## ferroelectric o-phase (Pca21) Hf0.5Zr0.5O2 (001) layer between two grounded W (110) contacts, 8 cation planes thick, ordered alloy, bcc W strained to fit the film, abrupt single-domain model, polarization counted from cubic fluorite, with 1/6 O removed for each outermost cation at its top interface, at the bottom electrode
TASK on r²SCAN+rVV10 geometries results
remark: the same calculation in r2SCAN+rVV10 missed its lab check; includes any change in the interface's bonding
change in the electron barrier on polarization switching (pointing away from the electrode minus toward it): -0.33 eV

## a shorted capacitor of wurtzite Al0.67Sc0.33N (0001) between Al(111) electrodes, 8 cation planes thick, ordered alloy with zigzag chains of the rarer cation, fcc Al strained to fit the film, abrupt single-domain model
PBEsol with a finer k-mesh on r²SCAN+rVV10 geometries results
remark: the same calculation in r2SCAN+rVV10 missed its lab check; an electrode reconstructed; includes any change in the interface's bonding
change in the electron barrier on polarization switching (pointing away from the electrode minus toward it): -0.14 eV

## wurtzite Al0.67Sc0.33N(0001) film sandwiched between N-terminated TiN(111) electrodes under short-circuit conditions, 8 cation planes thick, ordered alloy with zigzag chains of the rarer cation, rock-salt TiN strained to fit the film, abrupt single-domain model
PBEsol with a finer k-mesh on r²SCAN+rVV10 geometries results
remark: the same calculation in r2SCAN+rVV10 missed its lab check; the electrode is strained by up to 5.6%; includes any change in the interface's bonding
change in the electron barrier on polarization switching (pointing away from the electrode minus toward it): -0.02 eV

## wurtzite Al0.67Sc0.33N(0001) thin-film capacitor with its top and bottom Pt(111) electrodes shorted together, 8 cation planes thick, ordered alloy with zigzag chains of the rarer cation, fcc Pt strained to fit the film, abrupt single-domain model, with 1/3 N added for each outermost cation at its top interface, at the bottom electrode
spin-polarized r²SCAN+rVV10 on geometries relaxed without spin results
remark: the same calculation in r2SCAN+rVV10 missed its lab check; includes any change in the interface's bonding
change in the electron barrier on polarization switching (pointing away from the electrode minus toward it): -0.31 eV